First-principles data

NaGaO2 (sodium metagallate) [R-3m, No. 166] / r2SCAN+rVV10 / energy of formation -2.10 eV per atom
TiRhSn [F-43m] / PBEsol / energy of formation -0.56 eV per atom
ZnCd2Mg28GeO32 [I4/mmm, No. 139] / r2SCANh / energy of formation -2.71 eV per atom
Pt13B2 [P-1, No. 2] / r2SCAN / energy of formation -0.10 eV per atom
Ir3Sc2Si4 [Cmce, No. 64] / PBEsol / energy of formation -0.99 eV per atom
Hf3ScC3N [I4mm, No. 107] / r2SCAN / energy of formation -1.27 eV per atom
PdMg8 [I4/mmm, No. 139] / r2SCAN+rVV10 / energy of formation -0.14 eV per atom
MgHgO2 [R-3m] / HSE06 / energy of formation -1.52 eV per atom
Bi2SeS2 [Pnma] / HSE06 / energy of formation -0.36 eV per atom
Pt9Ag17As [R3m] / r2SCAN / energy of formation -0.05 eV per atom
Tl8SeS7O24F8 [Cm, No. 8] / HSE06 / energy of formation -1.44 eV per atom
ordered Cd0.8Zn0.2Te [R3m, No. 160] / r2SCAN+rVV10 / energy of formation -0.51 eV per atom
Cu6YO8I [Fm-3m, No. 225] / r2SCAN / energy of formation -1.22 eV per atom
GaCo4Fe2Si [R-3m, No. 166] / r2SCAN / energy of formation -0.35 eV per atom
Y6Sb5Te [C2/m, No. 12] / r2SCAN+rVV10 / energy of formation -1.47 eV per atom
Bi3AsSe3 [P21/m, No. 11] / r2SCAN / energy of formation -0.27 eV per atom
BaSr2(PO4)2 [R-3m] / HSE06 / energy of formation -3.00 eV per atom
A15 SnMo3 / r2SCAN / energy of formation 0.06 eV per atom
β-tin germanium [I41/amd, No. 141], no spin / r2SCAN / energy of formation 0.36 eV per atom
Nb8NiY7O32 [P1, No. 1] / r2SCANh / energy of formation -3.28 eV per atom
Ti2VIn [P4/mmm] / r2SCAN / energy of formation -0.19 eV per atom
Pb3Ge [P-4m2, No. 115] / r2SCAN+rVV10 / energy of formation 0.28 eV per atom
Zr26AuP27 [Fm-3m] / r2SCAN / energy of formation -1.44 eV per atom
Mn11Ge8 [Pnma, No. 62] / r2SCAN / energy of formation -0.15 eV per atom
Sc3GeTe2 [P-3m1, No. 164] / r2SCAN+rVV10 / energy of formation -1.25 eV per atom
W3Ta5 [P4/mmm, No. 123] / r2SCAN+rVV10 / energy of formation -0.09 eV per atom
InCu2BSe4 [I-4, No. 82] / r2SCAN / energy of formation -0.35 eV per atom
Hg4I7Br [P-1] / r2SCAN+rVV10 / energy of formation -0.35 eV per atom
Y6Bi17HfO36 [P1] / r2SCAN / energy of formation -1.97 eV per atom
BiAg3Te4 [R3m, No. 160] / r2SCAN+rVV10 / energy of formation -0.04 eV per atom
MgAg4CaS4 [P-3m1, No. 164] / r2SCAN / energy of formation -0.84 eV per atom
NbYB4 [P6/mmm, No. 191] / r2SCAN+rVV10 / energy of formation -0.82 eV per atom